DFT results

crystal & space group & case & method & remark & result \\
\hline
Rb$_{2}$SrCaAsP & Pmm2 & 1 + 1 superlattice & PBEsol & - & atomic volume 35.2 Å^3/atom \\
MgHfZrIn & Pmmm & 2 + 2 superlattice & HISS & - & D(E) averaged from about 0.4 eV below to about 0.4 eV above E$_{F}$ 0.627 states/eV per atom \\
TiCoNiAl2 & Pm & 1 + 1 superlattice & optPBE-vdW & doubtful: it includes the strain energy of another functional's geometry & formation energy per atom -0.23 eV/atom \\
AlGaSSe$_{2}$ & Pmm2 & 2 + 2 superlattice & r²SCAN & - & energy at which optical absorption first reaches 10 per micrometre 4.026 eV; reflectance at 589 nm 17.25 %; optical constant n at 589 nm 2.421; k (589 nm) 0.000; optical constant n at 193 nm 2.478; k (193 nm) 1.911 \\
Ir4In3Pb3 & P2/m & 1 + 1 superlattice & AM05 & - & calculated VBM–CBM gap 0.00 eV \\
LaRhIn$_{2}$ & Cmcm & - & SCAN+rVV10 & doubtful: it includes the strain energy of another functional's geometry & formation energy per atom -0.80 eV/atom \\
TiNbCo$_{4}$ & F$\bar{4}$3m & 1 + 1 superlattice & MN15-L & doubtful & D(E) averaged from about 0.4 eV below to about 0.4 eV above E$_{F}$ 1.155 states/eV per atom; spin polarisation of the electronic states near the Fermi level -33.80 %; largest local magnetic moment (spin contribution) 1.834 μ_B \\
IrSnSe & P2$_{1}$/c & - & HSE06 & - & atomic volume 20.0 Å^3/atom \\